Calculated properties

Formula  Space group  Case  Theory  Remark  Enthalpy of formation [eV/atom]
Ca3Ni7SiGe  R-3m  R-3m order with 0% unlike pairs  HSE  doubtful: it includes the strain energy of another functional's geometry  -0.32